{"formula": "SrGaN", "sg": "P4/nmm", "xc": "DFT (PBEsol)", "bulk modulus [GPa]": 68}
{"formula": "Ta2MoMnRu2", "sg": "I4mm", "xc": "MACE-MPA-0 (machine-learned potential)", "bulk modulus [GPa]": 223}
{"formula": "Ca2AgAuAs2", "sg": "P-6m2", "xc": "DFT (PBEsol)", "bulk modulus [GPa]": 66}
{"formula": "FeCoPd2P2", "sg": "P-4m2", "xc": "DFT (PBEsol)", "bulk modulus [GPa]": 212}
{"formula": "Co6Ga5Al", "sg": "Cmmm", "xc": "DFT (PBEsol)", "bulk modulus [GPa]": 200}
{"formula": "ordered Cd0.4Hg0.6S0.6Se0.4", "sg": "Imm2", "xc": "PET-MAD-S 1.6 (machine-learned potential)", "bulk modulus [GPa]": 52}
{"formula": "ordered Cs0.5Rb0.5ICl6", "sg": "R-3m", "xc": "DFT (PBEsol)", "bulk modulus [GPa]": 8}
{"formula": "LiSiGeAs3", "sg": "Cc", "xc": "r2SCAN meta-GGA", "bulk modulus [GPa]": 53}
{"formula": "HfNbS2Te2", "sg": "P2/m", "xc": "rVV10", "bulk modulus [GPa]": 36}
{"formula": "Ba2MgS2I2", "sg": "I4/mmm", "xc": "MACE-MPA-0 (machine-learned potential)", "bulk modulus [GPa]": 34}
{"formula": "Ga2BAs2Sb", "sg": "Imm2", "xc": "r2SCAN meta-GGA", "bulk modulus [GPa]": 80}
{"formula": "Co2NiAl5", "sg": "R-3m", "xc": "EAM (force field)", "bulk modulus [GPa]": 75}
{"formula": "HfTaIr6", "sg": "Fm-3m", "xc": "r2SCAN meta-GGA", "bulk modulus [GPa]": 329}
{"formula": "Ti2MoGe2", "sg": "P4/mbm", "xc": "DFT (PBEsol)", "bulk modulus [GPa]": 172}
{"formula": "HfZr2PtAu2Al3", "sg": "Amm2", "xc": "SevenNet-0 (machine-learned potential)", "bulk modulus [GPa]": 131}
{"formula": "LaScCu3Ni", "sg": "P3m1", "xc": "PET-OMat-S (machine-learned potential)", "bulk modulus [GPa]": 81}
{"formula": "Fe4Pd4Ni", "sg": "I4/mmm", "xc": "EAM (force field)", "bulk modulus [GPa]": 169}
{"formula": "V8Au", "sg": "I4/mmm", "xc": "DFT (PBEsol)", "bulk modulus [GPa]": 202}
{"formula": "ordered MgHfSb0.75As0.25", "sg": "Amm2", "xc": "DFT (PBEsol)", "bulk modulus [GPa]": 78}
{"formula": "Y5SiTe5", "sg": "C2/m", "xc": "MACE-MPA-0 (machine-learned potential)", "bulk modulus [GPa]": 47}
{"formula": "Mo2Mn3Co", "sg": "R-3m", "xc": "DFT (PBEsol)", "bulk modulus [GPa]": 306}
{"formula": "ordered Mg0.5Hg0.5SiAs2", "sg": "Ama2", "xc": "SevenNet-0 (machine-learned potential)", "bulk modulus [GPa]": 52}
{"formula": "Fe5Co3B8", "sg": "Cm", "xc": "PET-OMat-S (machine-learned potential)", "bulk modulus [GPa]": 270}
{"formula": "MgLa2Zn3", "sg": "P4/mmm", "xc": "DFT (PBEsol)", "bulk modulus [GPa]": 49}
{"formula": "SrMg2F6", "sg": "P-31m", "xc": "SevenNet-0 (machine-learned potential)", "bulk modulus [GPa]": 63}
{"formula": "SrMn2SiGe", "sg": "Cmcm", "xc": "SevenNet-l3i5 (machine-learned potential)", "remark": "doubtful: it relaxed to a cell whose proportions differ from the given one's by over 8%", "bulk modulus [GPa]": 60}
{"formula": "RbBr", "sg": "R3m", "xc": "HSE06 hybrid DFT", "bulk modulus [GPa]": 12, "lab value": "RbBr (Fm-3m): bulk modulus = 13 GPa (polycrystal, 298 K)"}
{"formula": "Ti4Nb2Mo", "sg": "P-1", "xc": "DFT (PBEsol)", "bulk modulus [GPa]": 145}
{"formula": "TiSnSi2O8", "sg": "Pmmm", "xc": "DFT (PBEsol)", "bulk modulus [GPa]": 236}
{"formula": "KBaMo6Te6", "sg": "P-6", "xc": "DFT (PBEsol)", "bulk modulus [GPa]": 44}
{"formula": "YLuN2", "sg": "P-3m1", "xc": "SG4", "bulk modulus [GPa]": 176}
{"formula": "HfNb2WC4", "sg": "Cm", "xc": "r2SCAN meta-GGA", "bulk modulus [GPa]": 311}